First-principles data

Formula	Space group	System	Functional	Remark	Result
Co<sub>2</sub>Al<sub>5</sub>	P6<sub>3</sub>/mmc, hexagonal	isolated W impurity	r²SCAN	it replaces Co	solution energy at the solubility limit 1.45 eV; relaxation volume ΔV<sub>rel</sub> 10.8 Å³ per solute atom
SrNi(CN)<sub>4</sub>·5H<sub>2</sub>O(010) surface	C2/m, monoclinic	2 H termination above 2 H and 2 N, from the bulk band edges	HSE	-	VBM depth below vacuum 7.56 eV
diamond-cubic Ge	Fd-3m	C on Ge's site, in the growth that favours it most	r²SCAN with HSE06 band edges	-	defect formation energy at mid-gap 2.55 eV
Zr3Pt4	R-3	(10-11) surface, ending in Zr over Pt and Pt	r²SCAN	-	surface energy averaged over both terminations 1.91 J/m²; average isotropic surface stress (positive = tensile) 1.9 N/m
Ag<sub>2</sub>InGaS<sub>4</sub>	I-4, tetragonal	vacant silver site (VAg), Wyck. 2c, x/a = 0, y/b = 0.5, z/c = 0.25	r²SCAN with HSE06 band edges	-	transition level ε(0/-) measured from the VBM 0.10 eV; transition level ε(0/-) measured down from the CBM 1.73 eV
Bi<sub>3</sub>ScS<sub>6</sub>	R-3, rhombohedral	neutral vacant sulfur site (VS), at (0.03, 0.19, 0.88), Wyckoff 18f, μ_S at the S-rich limit	r²SCAN+rVV10	-	formation energy before relaxation 2.90 eV; ΔM<sub>tot</sub> 0.0 Bohr magnetons
La<sub>3</sub>NiPd(001) surface	C2/m, monoclinic	Pd termination above La	r²SCAN	-	tensile surface stress τ averaged over in-plane directions 0.3 N/m
antifluorite Be<sub>2</sub>C	-	vacant carbon site (VC)	r²SCAN with HSE06 band edges	further charges may be stable	number of unpaired electrons (q = +2) 0.00; number of unpaired electrons (q = +1) 1
Ca<sub>4</sub>MgN	Cmcm, orthorhombic	-	r²SCAN+rVV10	-	volume 28.1 Å3/atom
tetragonal GeO<sub>2</sub>	-	interstitial hydrogen atom paired with a vacant oxygen site (H<sub>i</sub>–Va<sub>O</sub>)	PBE0	-	E<sub>b</sub> for (Va<sub>O</sub>-H<sub>i</sub>)<sup>3+</sup> from Va<sub>O</sub><sup>2+</sup> + H<sub>i</sub><sup>+</sup> (positive if bound) -0.49 eV
LaMg<sub>4</sub>Rh(001) surface	Pmma, orthorhombic	Mg termination above 2 Mg	r²SCAN	-	vacuum work function 3.49 eV
La<sub>11</sub>V<sub>4</sub>O<sub>26</sub>(11-2) surface	P-1, triclinic	O (out of 6 O) termination above 5 O (out of 6 O) and 2 O	r²SCAN	-	surface energy 0.72 J/m²